Computed values

r2SCAN predicts that Sc4Y5 (I4/mmm) has an interband ε2 (3 eV) of 8.7 and an interband ε2 (5 eV) of 3.9.
r2SCAN gives La2In (P-6m2) an elastic constant (C11) of 66.5 GPa, an elastic constant (C12) of 38.3 GPa, an elastic constant (C13) of 20.2 GPa, an elastic constant (C33) of 78.6 GPa and an elastic constant (C44) of 20.6 GPa.